DFT results

- In3AlN4 (R3m): HSE06 calculated VBM–CBM gap 1.12 eV
- Pd$_3$Al (I4/mcm): WC calculated VBM–CBM gap 0.00 eV
- Ga2AlPTe3 (Cm): SCAN (remark: doubtful: it includes the strain energy of another functional's geometry) enthalpy of formation -0.40 eV per atom
- α-PbO2-type GeO$_2$, +4.5% shear deformation between [010] and [100]: HSE06 calculated VBM–CBM gap 4.00 eV; vs experiment: unstrained GeO2 (rutile, P42/mnm): band gap 4.68 eV
- GaAl2B2N5 (R3m), -2.25% biaxial strain in the (0001) plane, other dimensions held: PBEsol energy relative to the unstrained structure 16.81 meV per atom, mean biaxial stress (tension positive) -13.96 GPa
- HfSiC$_2$ (P6$_3$mc): PBEsol (remark: doubtful) ε(0) 18.8
- HfAl$_2$Si (I4/mmm): PBEsol density of states within about 0.2 eV of the Fermi energy 0.387 states/eV per atom, average v$_F$ 5.905 10⁵ m/s, intraband plasma frequency ω$_p$ (isotropic average) 5.247 eV, Drude plasma frequency for light polarized in the basal plane 4.976 eV, bare c-axis plasma frequency ω$_p$,c 5.751 eV, product of resistivity and electron mean free path, averaged over directions 12.01 10⁻¹⁶ Ω m²
- NbMoS3Se (P3m1), -0.75% uniaxial strain along [11-20]: r2SCAN+D3(BJ) lowest optical phonon frequency at Γ (imaginary shown as negative) 26.45 1/cm